Calculated properties

tetragonal Sr2NiO3I in P4/nmm by GGA-PBEsol => density of states within about 0.4 eV of the Fermi level 0.490 states/eV per atom, spin polarisation near the Fermi level 12.13 %, shear modulus (Hill average) 22.58 GPa, Young's modulus (Hill average) 56.20 GPa, elastic constant C11 115.7 GPa, elastic constant C12 45.29 GPa
HfZr3STe7 in P3m1, at 3 GPa by rev-vdW-DF2 => density of states within about 0.4 eV of the Fermi level 0.353 states/eV per atom
Al7InP8 in P-3m1 by GGA-PBEsol => density of states within about 0.4 eV of the Fermi level 0.212 states/eV per atom
trigonal Sn4Cd2STe5 in P3m1 by LDA => density of states within about 0.4 eV of the Fermi level 0.200 states/eV per atom
pyrochlore Lu2V2O7, non-spin-polarized by vdW-DF => density of states within about 0.4 eV of the Fermi level 0.881 states/eV per atom
hexagonal Sc3BiN2 in P6_3/mmc, keeping the Sc3InN2 lattice by r²SCAN => density of states within about 0.4 eV of the Fermi level 0.376 states/eV per atom
rhombohedral InNiF6 in R-3, ferromagnetic (0001) sheets with alternating magnetization by GGA-PBEsol => density of states within about 0.4 eV of the Fermi level 0.363 states/eV per atom, largest spin moment on one atom 0.789 μB, energy relative to the ferromagnetic start 40.70 meV per Ni atom
orthorhombic FeAg3F7 in Cmmm, [100]–[001] shear strain: +3.6% by AM05 => density of states within about 0.4 eV of the Fermi level 0.560 states/eV per atom, spin polarisation near the Fermi level 32.07 %, largest spin moment on one atom 3.996 μB
rhombohedral InGa6Sb5As2 in R3m by SOGGA => density of states within about 0.4 eV of the Fermi level 0.053 states/eV per atom
orthorhombic Hf3Pt5 in Pbam, keeping the Hf3Rh5 lattice by MVS (remark: doubtful: the average over energy may be far from the value at the Fermi level itself, and can even change the other way) => density of states within about 0.4 eV of the Fermi level 0.513 states/eV per atom
orthorhombic CoGaGe in Pnma, (001) plane strained biaxially by -0.75% by GGA-PBEsol => density of states within about 0.4 eV of the Fermi level 0.590 states/eV per atom, energy relative to the unstrained cell 0.898 meV/atom, mean in-plane stress, positive in tension -1.327 GPa
monoclinic NbWSe5 in P2_1/m, (100) plane strained biaxially by +1.6% by TM => density of states within about 0.4 eV of the Fermi level 0.202 states/eV per atom
monoclinic In5GaNAs5 in Cm, P = 2 GPa by LDA => density of states within about 0.4 eV of the Fermi level 0.118 states/eV per atom
orthorhombic Mn3Al5 in Cmmm by GGA-PBEsol => density of states within about 0.4 eV of the Fermi level 0.549 states/eV per atom, largest spin moment on one atom 2.297 μB
PbVO3 in P4/mmm by r²SCAN => density of states within about 0.4 eV of the Fermi level 0.411 states/eV per atom, shear modulus (Hill average) 99.49 GPa, Young's modulus (Hill average) 257.0 GPa, Poisson's ratio (Hill average) 0.292, longitudinal speed of sound in a polycrystal 6.192 km/s, transverse speed of sound in a polycrystal 3.358 km/s
tetragonal PuPd2Si2 in I4/mmm, (110) plane strained biaxially by +0.8% by GGA-PBEsol => density of states within about 0.4 eV of the Fermi level 1.661 states/eV per atom, energy relative to the unstrained cell 1.201 meV/atom, mean in-plane stress, positive in tension 1.325 GPa